First-principles data

amorphous InGaZnO$_4$ quenched at 3 K/ps, In atom (bonded to 5 O and 1 H; to 6 O without the defect; 1.89 Å from the defect) at an O vacancy holding one H (charge +1; as H on metal; the missing O was bonded to 2 In, 1 Ga and 1 Zn; nearest metals In at 2.1 Å, Zn at 2.2 Å, Ga at 2.2 Å, In at 2.8 Å and Ga at 3.3 Å) by LAK on r2SCAN geometries (remark: such values missed their lab check, which had only other elements; a learned potential made the glass; includes a lasting rearrangement of the glass) → quadrupole coupling C_Q of ¹¹⁵In 114 MHz